Simulation summary

PET-OMat-S (machine-learned potential) run on WAg2Cu (P4/mmm) finished: VRH shear modulus G = 39.01 GPa, isotropic Young's modulus in the Voigt–Reuss–Hill (VRH) scheme = 107.3 GPa, elastic tensor component C11 = 262.2 GPa, elastic tensor component C12 = 77.01 GPa, elastic tensor component C13 = 114.5 GPa, elastic tensor component C33 = 166.1 GPa
SevenNet-0 (machine-learned potential) run on orthorhombic Zr₄AgAu₃Zn₄ (Imm2, No. 44) finished: VRH shear modulus G = 22.09 GPa, isotropic Young's modulus in the Voigt–Reuss–Hill (VRH) scheme = 62.29 GPa, maximum zone-centre vibrational frequency of the computational cell = 192.5 1/cm, enthalpy of mixing ΔH_mix from the P6̄m2 end members ZrAgZn and ZrAuZn = -13.44 meV/atom, Voigt-Reuss-Hill Poisson ratio ν_VRH = 0.410, longitudinal acoustic velocity (polycrystalline average) = 3.809 km/s
PET-OMat-S (machine-learned potential) run on orthorhombic PbPtS₂Se₂ (Imm2, No. 44) finished: VRH shear modulus G = 15.69 GPa, isotropic Young's modulus in the Voigt–Reuss–Hill (VRH) scheme = 39.84 GPa, Voigt-Reuss-Hill Poisson ratio ν_VRH = 0.270, longitudinal acoustic velocity (polycrystalline average) = 2.763 km/s, aggregate shear-wave velocity VS = 1.551 km/s, Debye temperature (elastic) = 172.4 K
PET-OMat-S (machine-learned potential) run on tetragonal Sc₂TiRh₃ (P4/mmm, No. 123) finished: VRH shear modulus G = 40.77 GPa, isotropic Young's modulus in the Voigt–Reuss–Hill (VRH) scheme = 111.7 GPa, elastic tensor component C11 = 184.0 GPa, elastic tensor component C12 = 120.2 GPa, elastic tensor component C13 = 127.7 GPa, elastic tensor component C33 = 172.1 GPa
MACE-MPA-0 (machine-learned potential) run on rhombohedral Ba₂Cu₃ (R3̄m, No. 166) finished: VRH shear modulus G = 13.15 GPa, isotropic Young's modulus in the Voigt–Reuss–Hill (VRH) scheme = 33.80 GPa, elastic tensor component C11 = 43.45 GPa, elastic tensor component C12 = 19.91 GPa, elastic tensor component C13 = 17.90 GPa, elastic tensor component C33 = 38.18 GPa
PET-OMat-S (machine-learned potential) run on tetragonal FeIr₂Rh (I4̄m2, No. 119) finished: VRH shear modulus G = 179.4 GPa, isotropic Young's modulus in the Voigt–Reuss–Hill (VRH) scheme = 419.1 GPa, elastic tensor component C11 = 363.8 GPa, elastic tensor component C12 = 133.3 GPa, elastic tensor component C13 = 124.4 GPa, elastic tensor component C33 = 402.5 GPa
MACE-MPA-0 (machine-learned potential) run on orthorhombic Mg₂PtO₄ (Pbam, No. 55) finished: VRH shear modulus G = 57.54 GPa, isotropic Young's modulus in the Voigt–Reuss–Hill (VRH) scheme = 151.2 GPa, Voigt-Reuss-Hill Poisson ratio ν_VRH = 0.314, longitudinal acoustic velocity (polycrystalline average) = 5.514 km/s, aggregate shear-wave velocity VS = 2.872 km/s, Debye temperature (elastic) = 437.4 K
SevenNet-l3i5 (machine-learned potential) run on tetragonal Sr₂ZnS₂F₂ (P4̄m2, No. 115) finished: VRH shear modulus G = 31.19 GPa, isotropic Young's modulus in the Voigt–Reuss–Hill (VRH) scheme = 79.83 GPa, elastic tensor component C11 = 120.5 GPa, elastic tensor component C12 = 26.30 GPa, elastic tensor component C13 = 41.65 GPa, elastic tensor component C33 = 86.11 GPa